[DFT (r2SCAN)] InSn2AgTe4 (P2/m): lattice parameter a = 7.507 Å, cell length b = 4.394 Å, c-axis lattice parameter = 7.585 Å, ρ = 6.832 g/cm³, mean NN distance = 3.054 Å, lattice parameter β (conventional cell) = 109.5 deg
[DFT-PBEsol] GeSb2S2Te2 (Imm2): E_f = -0.09 eV per atom